1. h-BN (P63/mmc), Be on B's site next to Be on B's site, at the measured lattice, charge -1, spin 1/2, about C2 symmetry, nucleus: B with 3 N at 1.41 to 1.44 Å, 1.41 Å from the atom with the most spin: r²SCAN on HSE06 geometries (remark: in a test radical the isotropic part was over 25% off the all-electron value) isotropic ¹¹B hyperfine coupling constant -27.0 MHz, dipolar hyperfine coupling T of ¹¹B (A∥ = a_iso + 2T) 3.10 MHz